DFT results

Within HSE06 hybrid DFT, interstitial H in amorphous In-Al-Zn oxide (In:Al:Zn = 3:1:2) (mean over 4 sites with 2 In around the site) (remark: a learned potential made the glass; probably too shallow; leaves out levels buried in the valence band) is found to have a filled Kohn-Sham level of H relative to the conduction band minimum, charge -1 of -1.96 eV.
Within HSE06 hybrid DFT, interstitial H in non-crystalline In-Ga oxide of metal ratio In:Ga = 3:1 (local coordination 1 Ga, mean of 3 sites) (remark: a learned potential made the glass; probably too shallow; leaves out levels buried in the valence band; some of its traps are shallow in r2SCAN, and may ionise in a larger cell) is found to have a filled Kohn-Sham level of H relative to the conduction band minimum, charge -1 of -1.62 eV.